| crystal | case | method | remark | result |
|---|---|---|---|---|
| GaN(0001) with every outermost Ga singly capped (OH:H₂O = 3:1) | etch step *Ga + *OH + HBr(g) → *Ga-Br + H2O(g) (HBr turning OH into H2O), 1.05 nm² cell | ωB97M-V//r2SCAN+rVV10 | not checked against measurements; the polar slab has an unscreened field; the surface is metastable, as it has a lower form | energy of the separated products relative to the separated reactants, at the most favourable site found -0.71 eV |
| chlorine-covered germanium (001) 2×1 surface | reaction P(SiH3)3(g) + Cl* → P(SiH3)2* + SiH3Cl(g) (exchange with a surface group; the two bonds swap partners) at a surface Ge atom, 2.56 nm² cell | ωB97M-V//r2SCAN+rVV10 | not checked against measurements | E_rxn (separated products vs. separated reactants) -0.76 eV; ΔE_rxn from the separated reactants to the adsorbed products, prior to desorption -0.78 eV |
| the reaction Al(N(CH3)2)3Cl* → Al(N(CH3)2)2Cl* + N(CH3)2* on Al/Cu-terminated η2-CuAl(001) (axes b < c < a) | - | RPBE//rev-vdW-DF2 | this method puts whole depositions too far uphill | energy of reaction with all species adsorbed separately -0.50 eV |
| HCOOH* → HCO* + OH* step on acac-precovered Ir(211) (1.6 acac nm⁻²) | 1.82 nm² cell, acac: acetylacetonate | optB88-vdW//rev-vdW-DF2 | not checked against measurements; the layer rearranges into a lower form than its reference; the layer has a lower arrangement that the search missed; the search may have missed a lower arrangement of the layer | energy of reaction with all species adsorbed separately -0.85 eV |
| clean InAs(111)B-(2×2) surface | reaction SiH4(g) → SiH3* + H* (dissociative adsorption) at two atoms of one trimer (bare As and bare As), 1.92 nm² cell | r2SCAN+rVV10 | not checked against measurements; other bonds change too | product energy referenced to the separated reactants 1.01 eV |
| otherwise H-capped (112̄0) surface of the 4H polytype of SiC | reaction AlCl3(g) → AlCl2* + Cl* (dissociative adsorption; AlCl2 goes to the C atom and Cl to the Si atom) at two bonded surface atoms (bare Si and bare C), 1.07 nm² cell | RPBE//r2SCAN+rVV10 | not checked against measurements | final-state energy referenced to the separated reactants -1.60 eV |
| reaction Ni(dmap)2* → Ni(CH3N(CH3)CH2C(CH3)O)(dmap)* + H* on Ni/Si-terminated NiSi(010) (axes b < a < c) | dmap: 1-dimethylamino-2-propoxide | optB88-vdW//rev-vdW-DF2 | this method puts whole depositions too far uphill | energy of reaction with all species adsorbed separately -0.17 eV |
| the reaction SiH3CH3* → CH3* + SiH3* on Co/Si-terminated CoSi(100) precovered with 13.7 Si per nm² | 1.17 nm² cell | optB88-vdW//rev-vdW-DF2 | not checked against measurements | energy of reaction with all species adsorbed separately -1.11 eV |